Simulation summary

| formula | symmetry | system | functional | remark | result |
|---|---|---|---|---|---|
| Mg2TiGeO6 | R3 | - | PBE | - | mean atomic volume 10.3 Å³ per atom |
| wurtzite ZnS | P63mc | +2% biaxial strain in the (0001) plane, other dimensions held | Stillinger-Weber (force field) | - | total energy per atom referenced to zero strain 7.576 meV per atom; direction-averaged in-plane stress σip (positive for tension) 2.974 GPa |
| LuAgNF | R3m | - | PBE+D3(BJ) | without LO-TO splitting | highest optical phonon frequency at Γ 486 1/cm |
| Ag6InSn | P4/mmm | - | PBE | - | ΔHf -0.02 eV/atom |
| Mn2CuNiIn8 | P422 | - | PBE | - | mean atomic volume 20.3 Å³ per atom |
| IrCo3 | Cmc21 | - | PW91 | - | density of states within about 0.2 eV of the Fermi energy 1.149 states/eV per atom; near-EF spin polarization -17.22 %; maximum site-projected spin moment 1.763 Bohr magnetons |
| MnFe2Ni9 | P-3m1 | - | PBEsol | - | ΔHf -0.09 eV/atom |
| Nb3VSe4Te4 | P3m1 | biaxial ε∥ = +1%, (10-10) plane | PBEsol | - | total magnetic moment per atom 0.07 μB/atom |
| Hg2SSe | Cm | - | PET-OMAD-S (machine-learned potential) | - | shear modulus (VRH average) 13.01 GPa; isotropic Young's modulus in the Voigt–Reuss–Hill (VRH) scheme 36.04 GPa; frequency of the highest optical mode at Γ in the computed cell 258.7 1/cm; Poisson's ratio (Voigt–Reuss–Hill average) 0.386; longitudinal acoustic velocity (polycrystalline average) 2.979 km s⁻¹; polycrystalline transverse sound velocity 1.285 km s⁻¹ |
| ordered HfSi0.5Ge0.5 | Pmmm | at the lattice parameters of Ti2SiGe | MACE-MPA-0 (machine-learned potential) | - | lowest optical phonon frequency at Γ (imaginary shown as negative) 47.93 1/cm |
| TiNbAlC | P63mc | - | revPBE | - | calculated band-gap energy 0.00 eV |
| CdGeI4 | - | two-dimensional crystal | PW91 | - | electron affinity (EA) 3.87 eV |
| FeCrO4 (iron(II) chromate) | - | two-dimensional crystal, uniaxial ΔL/L0 = +3% along the in-plane direction orthogonal to a shortest lattice vector | HSE06 | - | maximum site-projected spin moment 2.107 Bohr magnetons |
| HfRuN2 | P-6m2 | - | r²SCAN | doubtful: it includes the strain energy of another functional's geometry | ΔHf -0.33 eV/atom |
| InNaO | P4/mmm | - | PBEsol | - | density of states within about 0.4 eV of the Fermi energy 0.228 states/eV per atom |
| BaSrV2O7 | Immm | - | PBE+U | - | mean atomic volume 13.4 Å³ per atom |
| CoGe | Pm-3m | - | r²SCAN+rVV10 | - | total magnetic moment per atom 0.46 μB/atom |
| ordered Cs0.5Rb0.5F | P4/mmm | - | PET-MAD-S 1.6 (machine-learned potential) | - | lowest optical phonon frequency at Γ (imaginary shown as negative) 46.72 1/cm |
| CdPbO2 | P4mm | at p = 1 GPa | rev-vdW-DF2 | - | mean atomic volume 17.2 Å³ per atom |
| ScTi6Ta | P-6m2 | - | LDA | - | density of states within about 0.2 eV of the Fermi energy 1.097 states/eV per atom |
| WReSe4 | P-6m2 | - | PBE+D3(BJ) | - | lattice parameter along the a axis 3.278 Å; unit cell dimension c 12.66 Å; density ρ 9.664 g/cm³; mean nearest-neighbor separation 2.530 Å; shortest bond length from Re to its first coordination sphere 2.522 Å; largest Re–ligand distance in the first coordination shell 2.522 Å |
| Co2NiCu | R3m | +2.4% biaxial strain in the (10-10) plane | PBEsol | - | lattice parameter along the a axis 2.443 Å; unit cell dimension c 24.84 Å; density ρ 9.139 g/cm³; mean nearest-neighbor separation 2.436 Å; shortest bond length from Ni to its first coordination sphere 2.443 Å; largest Ni–ligand distance in the first coordination shell 2.565 Å |
| TaWSi4 | Cmmm | - | PBEsol | - | lattice parameter along the a axis 4.567 Å; b lattice parameter 7.966 Å; unit cell dimension c 4.568 Å; density ρ 9.533 g/cm³; mean nearest-neighbor separation 2.641 Å; shortest bond length from Si to its first coordination sphere 2.640 Å |
| InAl2F9 | P4/mmm | at 3 GPa | LDA | - | average electron effective mass 0.68 m_0 |